PET-MAD-S 1.6 (machine-learned potential) predicts that Ba2Cd2BiAsF2 (space group P21/m, #11) (periodic 2/2 multilayer) has a polycrystalline shear modulus in the Voigt-Reuss-Hill approximation of 21.18 GPa, a Young's modulus (Voigt–Reuss–Hill average) of 54.17 GPa, a Poisson's ratio (Voigt–Reuss–Hill average) of 0.279, a polycrystalline longitudinal sound velocity of 3.191 km/s, a polycrystalline shear wave velocity of 1.767 km/s and a θD from elastic constants of 200.1 K.
PET-OMat-S (machine-learned potential) gives Co6AgIr (space group P-3m1, #164) (periodic 2/2 multilayer) a bulk elastic modulus of 168 GPa.
GGA-PBE gives Zr2HfTaGe4 (space group Pmmm, #47) (periodic 1/1 multilayer) an avg. distance from Hf to its 4 NNs of 2.764 Å.
GGA-PBEsol gives MnCoAs2P2 (space group P2, #3) (periodic 2/2 multilayer) an E_f of -0.4 eV per atom.
GGA-PBEsol predicts that AgAuYTlO4 (space group P-6m2, #187) (periodic 2/2 multilayer) has an E_f of -1.4 eV per atom.
GGA-PBEsol predicts that Sn4S2SeTe (space group Pm, #6) has an avg. distance from Sn to its 2 NNs of 2.702 Å.
PBE+D3(BJ) gives a 2D sheet of InBiPBr (bilayer, 0° twist, Bi atop Br) an a-axis lattice constant of 3.990 Å, an average nearest-neighbor distance of 2.831 Å, a distance between the outermost atomic planes of 13.75 Å and a vertical separation of the two layer centers of 8.688 Å.
GGA-PBEsol predicts that a 2D sheet of WTe2 (2L, θ = 180°, Te-over-hollow registry) has an ionization potential of 4.8 eV.
r2SCAN meta-GGA gives ScNbRuFe (space group P4mm) a total magnetic moment per atom of 0.1 Bohr magnetons per atom.
GGA-PBE gives Pb2HfTiN4 (space group Pmc21, #26) (periodic 2/2 multilayer) a directional harmonic mean hole mass ⟨1/mh*⟩⁻¹ of 0.606 m₀.
DFT-LDA gives CdZnTe2 (space group P3m1, #156) a mean atomic volume of 30 Å3/atom.
r2SCAN meta-GGA predicts that WVSeSTe2 (space group P3m1) (1 + 1 superlattice) has an average DOS within approximately ±0.4 eV of the Fermi level of 0.186 states/eV per atom, a spin polarization around the Fermi energy of -30.11 % and a max. atomic spin moment ms of 1.053 Bohr magnetons.
SCAN predicts that Nb6IrAu (space group Pm-3, #200) (periodic 1/1 multilayer) (remark: doubtful: it includes the strain energy of another functional's geometry) has an E_f of -0.4 eV per atom.
r2SCAN meta-GGA predicts that fcc Pd has a direction-averaged ωp of 7.121 eV and a ⟨ρλ⟩ (orientational average) of 4.557 10⁻¹⁶ Ω m². Experiment gives it a plasma energy of 6.5 eV (crystalline, Drude fit).
GGA-PBEsol predicts that CoNiAsP (space group P-3m1) (4 + 4 superlattice) (remark: doubtful: it includes the strain energy of another functional's geometry) has an E_f of -0.4 eV per atom.
GGA-PBEsol predicts that Ni2SnBi (space group P-6m2, #187) (periodic 1/1 multilayer) has a bulk elastic modulus of 117 GPa.